crystal  symmetry  case  method  remark  surface energy γ [J/m^2]
VO2  C2/m  (201) surface  r2SCAN  -  0.40
tetragonal YTaIr2Sb2(213)  I-42d, tetragonal  -  r2SCAN  may be polar  1.83
hexagonal Sc4ZrP5(10-11)  P6_3/mmc, hexagonal  -  r2SCAN  -  2.17
hexagonal Y2Tc3Rh(10-11)  P6_3/mmc, hexagonal  -  PBEsol  -  2.26
monoclinic Tl2ZrSe3(10-1)  P2_1/m, monoclinic  -  r2SCAN  -  0.14
Sr3Ge2N2  P21/m  (100) surface  r2SCAN+rVV10  -  0.99
Pt2SiS2  Pbcn  (021) surface  r2SCAN  -  0.82
triclinic CuAl3SiAs4Se(010)  P1, triclinic  -  r2SCAN  -  0.79
orthorhombic CaZnNI(102)  Pbca, orthorhombic  -  r2SCAN+rVV10  -  0.59
orthorhombic AgInTeSe(101)  I2_12_12_1, orthorhombic  -  r2SCAN  -  0.28
Pr2Si2O7  P21/c  (10-2) surface  r2SCAN  -  1.00
tetragonal K2NaAlH2F4(101)  I4/mmm, tetragonal  -  r2SCAN+rVV10  -  0.64
β-As2Te3  R-3m  (0001) surface  r2SCAN+rVV10  -  0.18
orthorhombic Fe2RuTe3Se3(010)  P2_12_12_1, orthorhombic  no spin  r2SCAN+rVV10  -  1.10
hexagonal Sr2Pb3Si3O11(10-11)  P-6, hexagonal  -  r2SCAN  may be polar  0.75
cubic RhSbTe(210)  P2_13, cubic  -  r2SCAN  -  1.10